First-principles data

Crystal, Symmetry, System, Theory, Remark, Seebeck coefficient S at room temperature and doping concentration 1e+18 cm⁻³ [μV/K], Seebeck coefficient S at room temperature and doping concentration 1e+19 cm⁻³ [μV/K], Seebeck coefficient S at room temperature and doping concentration 1e+20 cm⁻³ [μV/K], Seebeck coefficient S at room temperature and doping concentration 1e+21 cm⁻³ [μV/K]
MgBa2AsP, "Cmc21, No. 36", conduction electrons, HSE06 + SOC, -, -409, -218, -70, -33
MgH2Se2O6, "P21/c, No. 14", hole transport, HSE06 + SOC, "The holes are so heavy that they may hop rather than move in bands, which the calculation assumes", 770, 572, 374, 176
PtSe2, "R-3m, No. 166", hole transport, HSE06 + SOC, -, 552, 354, 161, 39
Bi3O5, P-1, holes, r²SCAN + SOC, "The undoped crystal's own electrons and holes change the coefficient by 10 μV/K or more up to 10¹⁸ per cm³ at 900 K, and the second set's often at heavier doping and lower temperature too. Those values hang on the gap, and on giving electrons and holes the same relaxation time. r2SCAN usually makes a gap too narrow. HSE06 gives these bands a gap of 2.10 eV", 672, 474, 278, 97